Computed values

DLPNO-CCSD(T)/CBS//B3LYP-D4 plus ωB97M-V/SMD solvation run on reaction H3PO4 + Ti(OH)3(NH2) → NH3 + Ti(OH)3(OP(O)(OH)2) in water, 1 mol dm⁻³ in pure water, undissociated forms, no explicit solvent (remark: checked against only a few measurements) finished: Gibbs energy of reaction at 25 °C = 3.9 kJ/mol
r²SCAN+rVV10 run on t-Hf0.5Zr0.5O2:Y (P42/nmc) with 6.25% Y on the cation sublattice and 1.56% charge-compensating V_O on the O sublattice, epitaxially strained to the (111) plane of the polar phase at -2% biaxial strain, in its own lowest-energy orientation, single Hf15Zr15Y2O63 SQS (remark: not checked against measurements; the tetragonal cell is distorted, and is tetragonal only on average) finished: shortest edge of the pseudocubic cell = 5.079 Å, middle edge of the pseudocubic cell = 5.082 Å, longest edge of the pseudocubic cell = 5.195 Å
ωB97M-V//r²SCAN+rVV10 run on Ta(NMe2)5 adsorbed on hydroxylated monoclinic ZrO2(-111), with 4.5 bridging OH per nm², coverage 0.75 per nm², reacted: TaC10H31N5 (with H from the surface, on O) (remark: not checked against measurements; other products may be lower) finished: reactive adsorption energy from the gas (negative if exothermic) = -2.09 eV
detailed balance with unit sticking on rev-vdW-DF2 run on CH3CH(CH3)NH2 on Si-terminated CoSi2(111) (remark: this method missed its lab check on binding energies) finished: log10 of the desorption rate constant in s⁻¹ (200 °C) = 4.7, log10 of the desorption rate constant in s⁻¹ (300 °C) = 6.7, log10 of the desorption rate constant in s⁻¹ (400 °C) = 8.2
B2GP-PLYP-D3(BJ)//ωB97X-D3(BJ) run on the gas-phase dissociative electron attachment e⁻ + Si(vinyl)Cl3 → Si(vinyl)Cl2 + Cl⁻ (remark: not checked against measurements) finished: thermochemical threshold energy at 0 K = 1.17 eV
PBEsol run on RuSi (ruthenium monosilicide) (space group #221), randomly distributed O interstitials, 11.8 for every 100 atomic sites of the perfect crystal (remark: many defects may have changed form on relaxing; a cell changed shape, which a film might not allow) finished: root-mean-square displacement of the atoms from their lattice sites = 0.37 Å, largest principal strain against the perfect crystal at equal volume (in any cell, uncertain by up to 2 points) = 3.5 %, mean number of Si neighbors of an interstitial = 2, mean number of Ru neighbors of an interstitial = 2
ωB97M-V//ωB97X-D3(BJ) run on gas-phase RuF(CO) fragmenting into Ru(CO) and atomic fluorine (remark: not checked against measurements) finished: bond dissociation energy at 0 K = 4.32 eV
r²SCAN+rVV10 run on OH at the Se site of a free-standing CdI2-type (1T) HfSe2 monolayer finished: most stable charge with Fermi level in mid gap = 1 e
r²SCAN on r²SCAN+rVV10 geometries run on Si0.5Ge0.5(100)-(2×1), with one H on each dimer atom, Ru atom (in O3Ru; bonded to 3 O, and to Ge of the surface) of reacted RuO4 (split into O3Ru (on Ge and Si) and O (on Si)), coverage 0.82 per nm² (remark: one random arrangement of the alloy; other products may be lower) finished: Bader charge of Ru (ground state) = 1.42 e
ωB97M-V//ωB97X-D3(BJ) run on gas-phase DI channel e⁻ + WOBr4 → 2e⁻ + WOBr3⁺ + Br (remark: not checked against measurements) finished: thermochemical threshold energy at 0 K = 9.82 eV
scalar-relativistic r²SCAN run on isolated neutral O–La atom pair, pair potential normalized to the Coulomb repulsion of the bare nuclei, lowest electronic state obtained (remark: not checked against measurements) finished: screening function (0.2 Å apart) = 0.247, screening function (0.25 Å apart) = 0.190, screening function (0.3 Å apart) = 0.150, screening function (0.4 Å apart) = 0.0992, screening function (0.45 Å apart) = 0.0804, screening function (0.5 Å apart) = 0.0655
CCSD(T)//PBE0-D3(BJ) run on the gas-phase reaction GeMe3(NC4H8) → GeMe3 + NC4H8, NC4H8: pyrrolidino (remark: not checked against measurements) finished: bond dissociation enthalpy at 298 K = 322.3 kJ/mol
ωB97M(2)//PBE0-D3(BJ) run on the gas-phase reaction In(iPrCp) → In + iPrCp (remark: not checked against measurements; spin-orbit coupling is treated only roughly) finished: bond dissociation enthalpy at 298 K = 313.0 kJ/mol
HSE06 run on diamond cubic silicon (space group #227), lattice vacancy, net magnetization 1 μB (q = -1), 0 μB (q = -2) (remark: the spin is unsure; such energies were too low in their lab check) finished: vertical photoionization energy (electron release from charge -2) = 0.42 eV, vertical emission energy if radiative (hole capture at charge -2) = 0.72 eV
CCSD(T)//ωB97X-D3(BJ) run on SnOBr + Br⁺ + 2e⁻ channel in the electron ionization of gas-phase SnOBr2 (remark: not checked against measurements) finished: thermochemical threshold energy at 0 K = 14.14 eV
transition-state theory on optB88-vdW//r²SCAN+rVV10 run on bare tungsten(110), reaction [C4H10O3P]H* + Hf(OtBu)4 → [C4H10O3P]Hf(OtBu)3* + tBuOH (Hf(OtBu)4 = tetrakis(tert-butoxo)hafnium) at a full inhibitor layer of butylphosphonic acid (bound by BuPO3H2 → PC4H10O3* + ½ H2; 5.4 per nm²), less one molecule per cell,, cell footprint 1.48 nm², gas pressure set to 10 Pa (remark: not checked against measurements; a higher saddle may lie on the way; a product has no bond to the surface, and might desorb; an inhibitor lifts off the surface, over an unknown barrier; an unconfirmed saddle; the reference layer relaxed to a lower form; with estimated vibrations) finished: log10 of the reverse rate constant in s⁻¹ (250 °C) = 3.5
HSE06 on r²SCAN+rVV10 geometries run on P21/c monoclinic phase of ZrO2 with Gd dopants at 6.25% of cation sites and charge-neutralizing O vacancies at 1.56% of sites, epitaxially strained to the (111) plane of the polar phase at +1% biaxial strain, in its own lowest-energy orientation, single Zr30Gd2O63 SQS (remark: not checked against measurements; 4f levels left out) finished: highest filled level relative to the polar Pca21 film's (aligned at the anions) = -0.16 eV, lowest empty level relative to the polar Pca21 film's (aligned at the anions) = -0.15 eV
optB88-vdW//rev-vdW-DF2 run on dissociation of adsorbed PH2 into adsorbed PH and H on Mo(110) (remark: not checked against measurements) finished: reaction energy (each species adsorbed separately) = -1.04 eV
r2SCAN run on baddeleyite-type hafnium oxide, substitutional Ti on the Hf site, electrically neutral finished: distance from Ti to O (the 4th nearest O) = 2.10 Å, stretching force constant between Ti and O (the 4th nearest O) = 0.2 eV/Å², distance from Ti to O (the 5th nearest O) = 2.12 Å, stretching force constant between Ti and O (the 5th nearest O) = 0.4 eV/Å², distance from Ti to O (the 6th nearest O) = 2.27 Å, stretching force constant between Ti and O (the 6th nearest O) = -2.0 eV/Å²
r²SCAN+rVV10 with HSE06 band edges run on zinc-blende gallium antimonide, Mo interstitial, dopant-favourable growth limit, μ_Mo − μ_Mo(elemental) = -0.13 eV (remark: an unsure finite-size correction; a lower state may be missing; not checked against measurements) finished: formation energy with Fermi level at valence band top (charge +2) = 3.07 eV, formation energy with Fermi level at valence band top (charge +1) = 3.14 eV, formation energy with Fermi level at valence band top (charge 0) = 3.52 eV, formation energy with Fermi level at valence band top (charge -1) = 4.74 eV, formation energy with Fermi level in mid gap = 3.52 eV
r²SCAN on r²SCAN+rVV10 geometries run on a-InGaZnO4 with OH coverage of 6.9 nm⁻², Cl atom (bonded to Si, and to In of the surface) of intact adsorbed Si2Cl6, θ = 0.86 nm⁻² (remark: one small patch, and a learned potential made the glass; the surface is metastable, as it has a lower form; at best metastable, as a reacted form is lower; a bond of the surface opens) finished: Bader charge of Cl (ground state) = -0.72 e, Bader charge of Cl (with the core hole, counting its charge) = -0.02 e, adsorbate's gain of Bader electrons with the core hole (which overstates the charge transfer) = 0.17
r²SCAN+rVV10 run on CHF3 on the bare ruthenium (0001) surface, molecularly adsorbed at 0.99 per nm² finished: shortest nonbonded distance from adsorbate F to surface Ru = 2.97 Å, largest change in C-F bond length on adsorption = -0.008 Å, largest change in C-H bond length on adsorption = 0.002 Å
rev-vdW-DF2//r²SCAN+rVV10 run on α-cristobalite SiO2(101) slab with 4.9 Si-H terminations per nm² of surface, reaction aniline → NHPh* + H* (by N-H scission, opening one of the surface's Si-O bonds), 1.63 nm² of surface per supercell (remark: r2SCAN+rVV10 missed its lab check on barriers) finished: activation barrier (from the adsorbed state) = 1.86 eV, transition-state energy (relative to the separated reactants) = 1.44 eV
scalar-relativistic r²SCAN run on isolated neutral Na–Kr atom pair, zero of energy at infinitely separated atoms, lowest electronic state obtained (remark: not checked against measurements) finished: interaction energy (1.1 Å apart) = 53.65 eV, interaction energy (1.2 Å apart) = 38.66 eV, interaction energy (1.3 Å apart) = 27.96 eV, interaction energy (1.4 Å apart) = 20.08 eV, interaction energy (1.5 Å apart) = 14.29 eV, interaction energy (1.6 Å apart) = 10.08 eV